With r²SCAN, we obtain for interstitial Ni at the Si core of the Frank partial of vacancy type in silicon carbide (SiC) (space group #186) (4H, 1/4[0001] Burgers vector, ⟨11-20⟩ line, (0001) fault, lowest core configuration found, one defect per 12.3 Å of dislocation line) a distance from Ni to its nearest atom (at the core, charge +1) of 2.12 Å, a Löwdin charge of Ni (at the core, charge +1) of 0.55 e, a distance of its best site from the core's centre (charge +1) of 1.2 Å and an excess Voronoi volume of its best site in the clean core (charge +1) of 12.6 %.
Calculations on Ni on Ga's site at the Ga core of the 90° Shockley partial in gallium(III) arsenide (GaAs) (space group #216) (Burgers vector 1/6⟨112⟩, line along ⟨110⟩, glide plane (111), core structure: glide set, with the double-period reconstruction, one defect per 16.0 Å of line) with r²SCAN yield a distance from Ni to its nearest atom (at the core, charge 0) of 2.31 Å, a Löwdin charge of Ni (at the core, charge 0) of 0.70 e, a Hirshfeld moment of Ni (at the core, charge 0) of 0.82 μB, a distance of its best site from the core's centre (charge 0) of 2.8 Å and an excess Voronoi volume of its best site in the clean core (charge 0) of 3.8 %.
Calculations on interstitially incorporated Ni in amorphous GeSe (for q = 0, averaged over cells with only the lowest-energy site of each counted) with r²SCAN (remark: this method missed its lab check; a learned potential made the glass) yield a distance from Ni to its nearest atom of 2.29 Å.